| compound | case | functional | remark | nuclear stopping cross section (at 194 eV) [eV Å²] | nuclear stopping cross section (at 582 eV) [eV Å²] | nuclear stopping cross section (at 1941 eV) [eV Å²] | nuclear stopping cross section (at 5824 eV) [eV Å²] |
|---|---|---|---|---|---|---|---|
| free pair of neutral tantalum and iridium atoms | lowest state found, repulsive part of V(R), classical collision of moving Ta with stationary Ir, lab-frame projectile energy | scalar-relativistic r²SCAN | not checked against measurements | 489 | 1020 | 2080 | 3720 |